When Si substituting for Ga next to a Ga vacancy in gallium(III) nitride (GaN) (net spin 2 μB at charge 0 and 1 μB at charge -1) is calculated with HSE06 (remark: the spin is unsure; the carrier changes its orbital on the way; such barriers missed their lab check, and real ones can be far lower), the Eb (Marcus), electron capture, q = 0 is 0.66 eV.
We ran HSE06 ΔSCF on a Hf atom (bonded to 5 O at 1.98 to 2.34 Å and 1 H at 1.99 Å; bonded to the added H; 1.3 Å into the orthorhombic Hf0.5Zr0.5O2 from the interface) at an O vacancy with added 2 H (charge -2; 0.1 Å into the amorphous SiO2 from the interface) in a stack of orthorhombic Hf0.5Zr0.5O2(100) on amorphous SiO2 (remark: atoms' shifts narrowly missed their lab check; one small model of the interface; the alloy is an ordered stand-in; the frozen core made Hf's shifts 21% too large in test molecules) and found that its change in the same atom's Hf 4f binding energy on introducing the defect is -1.22 eV.
When the reaction Y* + 3 F* + 2 CH3OH(g) → Y vacancy + YF(OCH3)2(g) + 2 HF(g) at a top Y atom (originally bonded to 3 O and 3 F) on fluorinated bixbyite Y2O3(111), with 3.1 F per nm² (1.94 nm² cell) is calculated with HSE06-D3(BJ)//r2SCAN+rVV10 (remark: r2SCAN+rVV10 missed its lab check on which materials etch), the overall reaction energy per atom removed is 9.62 eV.
We ran r2SCAN+rVV10 on WSe2, 6 layers, AbA/CaC/BcB/CaC/AbA/BcB stacking (sites lettered from the bottom, anions in capitals) (remark: not checked against measurements) and found that its layer-projected weight of the valence band maximum (VBM) on layer 6 from the bottom is 14 %, its energy of the conduction band bottom at 0.56 of the Γ-to-K line with the top-side vacuum level set to zero is -3.930 eV, its share of the CBM partial charge density in layer 1 from the bottom is 5 %, its share of the CBM partial charge density in layer 2 from the bottom is 21 %, its share of the CBM partial charge density in layer 3 from the bottom is 39 % and its share of the CBM partial charge density in layer 4 from the bottom is 25 %.
When Ge substituting for Te in Bi3SbTe6 (space group R-3m, no. 166) (an ordered alloy, on the 6c site with 3 Bi neighbours at a mean 3.07 Å) is calculated with DD-RSH-CAM, the shortest Ge–Te bond length, q = +4 is 2.76 Å, the Ge dopant offset from the lattice site at q = +4 is 1.49 Å, the shortest Ge–Bi bond length, q = -2 is 2.89 Å and the Ge dopant offset from the lattice site at q = -2 is 0.27 Å.
We ran ωB97M-V//ωB97X-D3(BJ) on the gas-phase protolysis Ta(CH3O)3Cl2 + CH3OH → Ta(CH3O)4Cl + HCl (remark: this method missed its lab check on transition metals' reaction enthalpies) and found that its H(products) − H(reactants) at 298 K is 6.3 kJ/mol, its ΔG_rxn (100 °C, 1 bar) is 12.9 kJ/mol, its ΔG_rxn (200 °C, 1 bar) is 14.8 kJ/mol, its ΔG_rxn (300 °C, 1 bar) is 16.7 kJ/mol and its ΔG_rxn (400 °C, 1 bar) is 18.4 kJ/mol.
We ran r2SCAN+rVV10//rev-vdW-DF2 on CHNH adsorbed on Al/Ni-terminated NiAl(110) precovered with 5.3 Al(CH3) per nm² (0.94 nm² cell) (remark: the same calculation in rev-vdW-DF2 missed its lab check on clean surfaces) and found that its formation energy E_f with respect to gaseous CH4, NH3 and H2 is 1.58 eV and its coverage-induced change in adsorption energy from the clean surface (positive if weaker) is 0.07 eV.
We ran PBEsol ΔSCF on r2SCAN+rVV10 geometries on a surface Co atom (bonded to 9 Co, and to 2 C and Co of the adsorbate; 0.3 Å above the adsorbate-free surface's top heavy atom) beside the adsorbed product of the step CCTBA → CO* + C11H10Co2O5* (CCTBA dissociates at its Co-C bond) on bare Co(0001) (coverage 1.19 per nm²) (remark: its lab check passed, but had no case like this; the product may have lower forms; about the mean of a spin-split line) and found that its Co 2p3/2 BE shift from the substrate signal is -0.34 eV.
When a Ta atom (in C12H29N3Ta; bonded to 3 N, and to 2 O of the surface) of the adsorbed product of the step O-H* + Ta(NtBu)(NEt2)3 → O-Ta(NtBu)(NEt2)2* + HNEt2 on hydroxylated monoclinic ZrO2(-111), with 4.5 bridging OH per nm² (coverage 0.75 per nm²) is calculated with PBEsol ΔSCF on r2SCAN+rVV10 geometries (remark: not checked against measurements; the product may have lower forms; less sure for a transition metal in a compound), the core-level Ta 4f7/2 binding-energy shift (relative to Ta bonded to 4 N in gaseous Ta(NtBu)(NEt2)3) is 0.42 eV.
When Hf on Al's site next to Zr on Al's site in alpha-Al2O3 (space group R-3c) (charge +1, spin 1/2, about C3 symmetry, nucleus: Al with 6 O at 1.83 to 2.01 Å, 3.49 Å from the atom with the most spin, mean of 3 alike) is calculated with HSE06 (remark: the isotropic part lacks core polarization), the aluminum-27 A-tensor principal value closest to zero is 2.36 MHz, the principal ²⁷Al hyperfine coupling of second-largest magnitude is 2.42 MHz and the principal ²⁷Al hyperfine coupling of largest magnitude is 3.75 MHz.
When the reconfigured defect derived from N substituting for Al in Al3Ni5 (space group Cmmm, no. 65) (begun on the 4j Al site, with the a axis shorter than b) is calculated with RPBE + defect scattering theory (remark: not checked against measurements; a host atom left its site as it relaxed), the orientationally averaged specific residual resistivity (dilute limit) is 47.7 μΩ cm per at.%.
We ran DD-r2SCAN on C on B's site next to S on N's site in BN (space group F-43m) (in its lowest form at each charge) (remark: the pair may not be bound; not checked against measurements) and found that its relaxation volume of the defect with charge +2, electron chemical potential at the VBM is 8.3 Å3, its relaxation volume (charge state +2, electron reservoir at the CBM) is 9.6 Å3, its biaxial strain coefficient of the formation energy ((001) plane, tensile strain positive) in charge state +2, Fermi energy at the valence-band maximum is -335 meV/% and its formation energy strain slope, uniaxial tension ∥ [110], q = +2, EF − E_VBM = 0 is -169 meV/%.
When a Ti atom (in C2H7O3Ti; bonded to 3 O, and to 2 O of the surface) of the adsorbed product of the step O-Ti(OMe)3* + H2O → O-Ti(OH)(OMe)2* + MeOH (earlier: Ti(OMe)4 monomer binds at O-H and loses OMe as MeOH) on hydroxylated anatase TiO2 (001) facet with 4.7 singly coordinated OH groups per nm² (coverage 0.78 per nm²) is calculated with PBEsol ΔSCF on r2SCAN+rVV10 geometries (remark: not checked against measurements; the real surface's full reconstruction is left out; the product may have lower forms; less sure for a transition metal in a compound), the core-level Ti 2p3/2 binding-energy shift (relative to Ti bonded to 4 O in gaseous Ti(OMe)4) is 0.37 eV.
We ran r2SCAN ΔSCF on r2SCAN+rVV10 geometries on a C atom (bonded to 3 H and In, and to Hf of the surface) of intact adsorbed InMe3 on pristine monoclinic HfO2(001) (coverage 0.95 per nm²) (remark: not checked against measurements; the surface is metastable, as it has a lower form) and found that its C 1s core-level shift relative to C bonded to 3 H and In in gas-phase InMe3 is -0.42 eV, its initial-state component of the C 1s core-level shift (CLS) with respect to C bonded to 3 H and In in the free InMe3 molecule is 0.83 eV and its final-state contribution to the C 1s core-level shift vs. C bonded to 3 H and In in gas-phase InMe3 is -1.25 eV.
We ran optB88-vdW//rev-vdW-DF2 on adsorbed CH3 on the Si-terminated tetragonal-phase MoSi2(112) slab with a preadsorbed PF3 coverage of 4.0 nm⁻² (1.24 nm² cell) (remark: the same calculation in rev-vdW-DF2 missed its lab check on clean surfaces; the surface itself rearranges; the layer rearranges into a lower form than its reference; an adsorbed state may be short-lived; the layer has a lower arrangement that the search missed; the search may have missed a lower arrangement of the layer) and found that its adsorption energy E_ads (negative = bound) is -2.88 eV.
We ran r²SCAN on a Ga dangling bond with three N back-bonds where Mg replaces the Ga, near the SiO2/Al0.25Ga0.75N interface on the polar faces (0.6 Å into the Al0.25Ga0.75N from interface 1, the metal face, (0001), of Al0.25Ga0.75N against SiO2) (remark: one site in one model; shallow levels aren't counted) and found that its thermodynamically stable charge state for all Fermi levels in the Al0.25Ga0.75N gap is 0.00 e.
When oxygen vacancy near the Al2O3/Si(001) interface (6.7 Å into the amorphous Al2O3 from interface 2, the lower (001) face of Si against Al2O3, at a site bonded to 3 Al) is calculated with HISS (remark: one site in one model; shallow levels aren't counted; a lower structure may be missing), the most stable defect charge state with the Fermi energy at the top of the silicon valence band is 2 e and the stable charge state at the Si CBM is 0.00 e.
When the H3PO4-assisted aqueous-phase reaction Ge(GeH3)3-GeH3 + H2O (Ge–Ge cleavage, Ge cluster model) (3 further explicit waters, etchant at 1 mol/L, direct path with no adduct) is calculated with ωB97M-V/SMD//B3LYP-D4 (remark: this method missed its lab check), the ΔE_elec of the reactant complex vs. separated reactants is -34.6 kJ/mol, the electronic energy of the first transition state relative to the separated reactants (Ge-O forms and Ge-Ge breaks) is 125.5 kJ/mol, the electronic energy of the reaction intermediate (bond broken, new group bound to the centre) relative to the isolated reactants is 121.1 kJ/mol and the TS2 electronic energy (H transfer, vs. free reactants) is 126.1 kJ/mol.
We ran PBEsol on HSE06 geometries on B substituting for Si next to a Si-on-Hf antisite in hafnium orthosilicate (HfSiO4) (space group I41/amd, no. 141) (charge 0, spin 1/2, about C1 symmetry, nucleus: Hf with 8 O at 2.00 to 2.49 Å, 2.49 Å from the atom with the most spin) (remark: a lower, rearranged state exists) and found that its site spin magnetisation (Voronoi-cell integration) is -0.009 electrons.
We ran RPBE on r2SCAN geometries on Li substituting for Mo in molybdenum monophosphide (MoP) (space group P-6m2, no. 187) (rich limits set by the pure elements or spontaneous vacancies, ignoring other compounds) (remark: not checked against measurements) and found that its dissolution energy of Li from bulk Li (Mo-rich) is 1.03 eV and its dissolution energy of Li from bulk Li (P-rich) is -0.23 eV.
We ran BEEF-vdW on rev-vdW-DF2 geometries on an ordered monolayer of the amine C12H27N (R-NH2 → RNH2*, R = dodecyl) on adsorbate-free Ta(110) surface (4.35 molecules per nm², 1 per cell) (remark: not checked against measurements) and found that its per-molecule reaction energy ΔEr (from the uncoated surface and gaseous reactant, ΔEr < 0 favorable) is -1.58 eV and its bare-substrate work function is 5.01 eV.
When B substituting for Si at the metastable form of the coincidence interface of C54 TiSi2(001) with N-terminated TiN(111) (one solute atom per 1.38 nm², matched at 7:19 surface cells, rotated by 4.2°, TiN strained by -3.1% and -3.6%, with a the shortest axis and c the longest) is calculated with r²SCAN (remark: this method missed its lab check; an idealized interface, with no sites tried inside the TiN; the clean interface may be only metastable; the fracture surfaces are metastable; may depend strongly on the coverage; the host has moments that may be an artifact; the conductor would break within itself first), the effect of solute on work of separation, per solute atom, Rice-Wang (positive = cohesion-enhancing, negative = embrittling), TiSi2-side fracture surface carrying the solute is -0.42 eV and the W_sep(segregated) − W_sep(clean) per unit area, solute on the TiSi2 fracture surface is -0.05 J/m^2.
We ran HSE06-D3(BJ)//r2SCAN+rVV10 on the reaction SiH4(g) → SiH3* + H* (dissociative adsorption) at two atoms of one trimer (bare As and bare As) on clean InAs(111)B-(2×2) surface (1.92 nm² cell) (remark: not checked against measurements; other bonds change too) and found that its reaction energy ΔE, separated reactants → product is 0.87 eV.
When O substituting for As next to a H interstitial defect in gallium(III) arsenide (GaAs) (charge +1, spin 1/2, about Cs symmetry, nucleus: As with 4 Ga at 2.45 Å, 6.09 Å from the atom with the most spin, mean of 2 alike) is calculated with HSE06 (remark: this charge is never the stable one), the site spin magnetisation (Voronoi-cell integration) is 0.017 electrons, the net s-electron spin within the atom's projector augmented-wave sphere is 0.002 electrons and the atomic p spin population ρp (PAW sphere) is 0.009 electrons.
When Ni(CO)4 adsorbed on Ni/Si-terminated NiSi(111) precovered with 7.8 Ni per nm² (1.16 nm² cell) is calculated with r2SCAN+rVV10//rev-vdW-DF2 (remark: the same calculation in rev-vdW-DF2 missed its lab check on clean surfaces; an adsorbed state may be short-lived; it may split as it lands), the adsorption energy E_ads (negative = bound) is -3.18 eV.
When the etch step *Re + *O → ReO(g) (the Re is an adatom, and takes O from the terrace) on Re(0001) with 1.0 O per nm² on its terrace (1.05 nm² cell) is calculated with r2SCAN+rVV10, the ΔZPE‡ is -0.04 eV.
We ran r2SCAN ΔSCF on r2SCAN+rVV10 geometries on an N atom (in C6H16HfN2O; bonded to 2 C and Hf; N-C 1.44 to 1.45 Å, N-Hf 2.16 Å) of the adsorbed product of the step O-Hf(NEtMe)3* + O → O-HfO(NEtMe)2* + NEtMe (earlier: Hf(NEtMe)4 binds at O-H and loses NEtMe as HNEtMe) on SiO2(101) (α-cristobalite, single SiOH: 4.9 nm⁻²) (coverage 0.61 per nm²) (remark: not checked against measurements; the product may have lower forms; about the mean of a spin-split line) and found that its initial-state component of the N 1s XPS chemical shift relative to nitrogen bonded to 2 C and Hf in gaseous tetrakis(ethylmethylamido)hafnium is 2.93 eV.
We ran HSE06 on Tc on Mg's site in MgO (space group Fm-3m) (net spin 2 μB at charge +1 and 1 μB at charge 0) and found that its trap level Et − Ev (+/0) is 4.10 eV and its donor ionization energy (+/0) is 2.44 eV.
We ran optB88-vdW//rev-vdW-DF2 on Si3H8* → SiH3SiHSiH3* + H* over RuSi(110) in the CsCl structure type, Ru/Si-terminated, carrying 2.1 TMM/nm² (0.97 nm² cell, tmm: trimethylenemethane) (remark: the same calculation in rev-vdW-DF2 missed its lab check on clean surfaces' barriers; the barrier may be far too high, as the path may not begin at the reactant's lowest pose) and found that its ETS − E(gas-phase reactant) is -2.14 eV.
We ran r2SCAN + transition-state theory with a kT/h prefactor on a Si dangling bond (backed by three O) near the interface of SiO2 on Si(110) (4.3 Å into the amorphous SiO2 from interface 2, total charge 0, reaction: Si-H + H2O → Si-OH + H2) (remark: one path at one site in one model; may include a change elsewhere in the stack; the reactants have a lower arrangement; not checked against measurements) and found that its log10 of the ZPE-corrected forward rate constant in s⁻¹ at 125 °C is 3.9 and its log10 of the ZPE-corrected forward rate constant in s⁻¹ at 400 °C is 7.8.
When a polar Pca2_1 Hf0.5Zr0.5O2(001) slab between the (110) faces of two molybdenum electrodes shorted together (8 cation planes thick, ordered alloy, bcc Mo strained to fit the film, abrupt single-domain model, polarization counted from cubic fluorite, with 1 O added for each outermost cation at its top interface, at the bottom electrode) is calculated with RPBE on r2SCAN+rVV10 geometries (remark: the same calculation in r2SCAN+rVV10 missed its lab check; includes any change in the interface's bonding), the electron barrier with polarization pointing away from the electrode minus that with it pointing toward the electrode is 0.08 eV.
When atomic N adsorbed on Si(100)-(2×1), with one Br on each dimer atom (coverage 0.85 per nm²) is calculated with r2SCAN+rVV10 (remark: distant slab atoms move, so it may depend on the cell's size; a bond of the surface opens), the net Bader charge of the adsorbate is -2.35 e, the VL shift upon adsorption is -0.06 eV and the adsorbate spin magnetic moment from Hirshfeld partitioning (absolute value) is 0.04 μ_B.